[RPBE on rescaled r²SCAN geometries] HfN (#225), free-standing 0.48 nm thick (110) film, 3 atomic layers: maximum magnetic moment per atomic site = 0.29 μ_B, lowest site magnetic moment (largest moment taken as positive) = -0.01 μ_B, sum of local magnetic moments per 6-atom cell = 0.58 μ_B
[PBEsol on rescaled r²SCAN geometries] Ru (#194), free-standing 0.68 nm thick (11-20) film, 5 atomic layers, with 5 F atoms/nm² adsorbed in an ordered layer on the top face (remark: functionals differ widely on its moments): maximum magnetic moment per atomic site = 0.00 μ_B